Simulation summary

1. tetragonal Hg3SeTe2 (I-4m2), under uniaxial strain of -1.5% in the [100] direction: PET-OMAD-S (machine-learned potential) energy relative to the unstrained cell 0.844 meV/atom, uniaxial stress, positive in tension -0.561 GPa
2. tetragonal Cu4ZrS4 (I-42m), biaxial ε∥ = -0.8%, (110) plane: MACE-MPA-0 (machine-learned potential) energy relative to the unstrained cell 1.026 meV/atom, mean in-plane stress, positive in tension -1.121 GPa
3. tetragonal Mg2CdZn2S5 (I-4m2), biaxial ε∥ = +1.5%, (001) plane: r2SCAN energy relative to the unstrained cell 2.018 meV/atom, mean in-plane stress, positive in tension 0.968 GPa
4. trigonal ordered MgS0.5Te0.5 (P3m1), [0001] axis strained by -3%, remaining dimensions unchanged: PET-OMat-S (machine-learned potential) energy relative to the unstrained cell 5.437 meV/atom, uniaxial stress, positive in tension -2.046 GPa